DFT results

At the r2SCAN level, a Ti-on-Zr substitution in La2Zr2O7 (space group Fd-3m, no. 227) (1-in-8 replacement) shows an a of 10.77 angstrom, a ⟨d⟩ from the doped site to its 6 NNs of 1.996 angstrom and a volume change per atom of -1.304 %. According to SCAN, a neutral vacant Ti site (site 1 of 3) in Ti3TaAl8 (space group Amm2, no. 38) (calculated in a cell of 36 atoms) has a mean density of states in a window of roughly ±0.4 eV centred on EF of 0.415 states/eV per atom. According to r2SCAN, a (010) slab of Mg2La3Au3Sn (space group Amm2, no. 38) (slab thickness = 19.6 Å) has a mean density of states in a window of roughly ±0.2 eV centred on EF of 0.688 states/eV per atom. According to HSE06, a Gd-on-La substitution in rhombohedral LaGaO3 (1-in-8 replacement) has a calculated largest energy gap near the Fermi level of 5.565 eV, a calculated energy gap between occupied and unoccupied states of 5.565 eV, a total spin magnetic moment of the cell of 7 μB and a highest spin moment of any atom of 6.947 μB. When undoped LaGaO3 (orthorhombic perovskite, Pnma) is measured, the band gap is 4.4 eV.